{"compound": "Ru(c-CH2CHCHCHCHCH)(C6H6)* → Ru(C6H6)* + c-CH2CHCHCHCHCH* on Ru(10-11)", "method": "rev-vdW-DF2", "remark": "this method puts whole depositions too far uphill", "ΔE_rxn (species adsorbed separately) [eV]": -0.17}
{"compound": "the reaction MoHCp(CO)3* → MoCp(CO)3* + H* on Mo(110)", "method": "r²SCAN+rVV10//rev-vdW-DF2", "remark": "this method puts whole depositions too far uphill", "ΔE_rxn (species adsorbed separately) [eV]": -1.20}
{"compound": "dissociation of adsorbed Ti(CH3)Cl3 into Ti(CH3)Cl2* and Cl* on Si-terminated C54 TiSi2(111)", "method": "optB88-vdW//rev-vdW-DF2", "remark": "this method puts whole depositions too far uphill; a pose that displaces a surface atom is lower", "ΔE_rxn (species adsorbed separately) [eV]": 0.36}
{"compound": "amorphous SiO2 surface with an OH density of 4.1 nm⁻²", "system": "reaction O-H* + AlMe2(OiPr) → O-AlMe2* + iPrOH (AlMe2(OiPr) = isopropoxodimethylaluminium) at a full inhibitor layer of bis(dimethylamino)dimethylsilane (bound by SiMe2(NMe2)2 + H* → SiC4H12N* + C2H7N; 2.1 per nm²), 1.45 nm² supercell", "method": "HSE06-D3(BJ)//r²SCAN+rVV10", "remark": "not checked against measurements; one patch of a glass that a learned potential made; the slab has a lower form", "reaction energy with the products still adsorbed, referenced to the separated reactants [eV]": -1.27, "reaction energy between isolated reactants and isolated products [eV]": -0.43}
{"compound": "mono-H-terminated Si(111), one H per top-layer Si", "system": "etch step (*Si)SiF3 + HCl(g) → *SiH + SiClF3(g) (HCl breaking the last Si-Si back bond; once the site has reacted with 2 HF), 1.15 nm² surface cell", "method": "rev-vdW-DF2//r²SCAN+rVV10", "remark": "not checked against measurements; other bonds change too", "final-state energy before desorption, relative to the separated reactants [eV]": -0.62}
{"compound": "amorphous HfO2 with 6.7 OH per nm²", "system": "reaction [C4H9S]* + Ru(tmm)(CO)3 → [C4H9S]Ru(tmm)(CO)2* + CO (Ru(tmm)(CO)3 = tricarbonyl(trimethylenemethane)ruthenium) at a full inhibitor layer of butanethiol (bound by BuSH + OH* → C4H9S* + H2O; 3.3 per nm²), 1.19 nm² cell", "method": "HSE06-D3(BJ)//r²SCAN+rVV10", "remark": "not checked against measurements; one patch of a glass that a learned potential made", "reaction energy with the products still adsorbed, referenced to the separated reactants [eV]": 0.19, "reaction energy between isolated reactants and isolated products [eV]": 0.20}